Calculated properties

Task: estimate the PBE+D3(BJ) result for Al5PAs2Sb2 (Cm) (ε = +2.4% along [001], all other strain components zero) (remark: doubtful).
Answer: hole eff. mass (directional harmonic avg.) 0.338 m₀

Q: What does r2SCAN meta-GGA give for CdScInO4 (R3m) (ε = +3% along [0001], all other strain components zero)?
A: The hole eff. mass (directional harmonic avg.) is 2.265 m₀.

Task: estimate the PBE+D3(BJ) result for Pb2ZrGeO6 (Pmm2).
Answer: hole eff. mass (directional harmonic avg.) 0.531 m₀

Q: What does DFT (PBEsol) give for Ba2HfZrO6 (Fm-3m) ((001) biaxial strain, ε = -2%) (remark: doubtful)?
A: The hole eff. mass (directional harmonic avg.) is 1.166 m₀.